4-layer stack of BN in Ab Bc Cb Ac stacking, atomic planes listed from the bottom, A/B/C for anions and a/b/c for cations
functional: HSE06 on r²SCAN+rVV10 geometries
remark: not checked against measurements
wavefunction weight on layer 1 from the bottom at the conduction band edge Ec: 10 %
wavefunction weight on layer 2 from the bottom at the conduction band edge Ec: 40 %
wavefunction weight on layer 3 from the bottom at the conduction band edge Ec: 40 %
wavefunction weight on layer 4 from the bottom at the conduction band edge Ec: 10 %